Simulation summary

- Ta5Nb2, (101)-cut slab, around 10 Å thick, {710} surface in the parent cubic setting: GGA-PBEsol density of states within about 0.2 eV of the Fermi level 1.068 states/eV per atom
- TaSi2 (P3212, trigonal), bismuth substitutional on silicon (BiSi), sublattice concentration 1/18: LDA density of states within about 0.4 eV of the Fermi level 0.306 states/eV per atom
- TiBr2 (C2/m, monoclinic), two-dimensional crystal, number of layers: 3: r²SCAN+D3(BJ) cleavage energy 0.31 J/m2
- Na2TiGeO5 (P4/nmm), neutral H interstitial, 36-atom cell: vdW-DF net spin moment of the cell 1 μB, largest spin moment on one atom 0.773 μB
- Sn3Ge3Se4Te2 (Cm, monoclinic), arsenic substitutional on tellurium (AsTe) (next to 4 Ge and 2 Sn), sublattice concentration 1/6: HSE06 calculated widest gap near the Fermi level 0.227 eV, calculated gap between filled and empty levels 0.000 eV
- Nb2Te3 (C2/m, monoclinic), (100) surface, 6.2 Å thick: v2-sregTM calculated band gap 0.00 eV
- NbWAlC (P-3m1, trigonal), germanium substitutional on aluminum (GeAl), sublattice concentration 1/8: r²SCAN density of states within about 0.4 eV of the Fermi level 0.424 states/eV per atom
- CuAuSn (F-43m), (110) surface, 10.7 Å film: HSEsol (remark: doubtful: it includes the strain energy of another functional's geometry) surface energy 0.93 J/m2
- CsMg2Zn2As3 (P-4m2, tetragonal), neutral arsenic-on-magnesium antisite (AsMg), 32-atom supercell: HSE06 (remark: doubtful: a hybrid seldom loses a moment, so this one has probably kept a false state from its start) calculated widest gap near the Fermi level 0.567 eV, calculated gap between filled and empty levels 0.000 eV, net spin moment of the cell 0.000 μB, largest spin moment on one atom 0.000 μB
- Mg3RhAl3Si2 (P31m), neutral Rh-on-Si antisite, 54-atom cell, from the pure elements: BEEF-vdW (remark: doubtful: it includes the strain energy of another functional's geometry) defect formation energy -1.14 eV
- NbV6Mo2, (001) film, about 9 Å thick (on the ordered crystal's own axes), with Ti for the outermost V: r²SCAN calculated band gap 0.00 eV
- Rb2SiF6 (Fm-3m, cubic), (110) surface, 8.9 Å thick: r²SCAN ionization energy 8.52 eV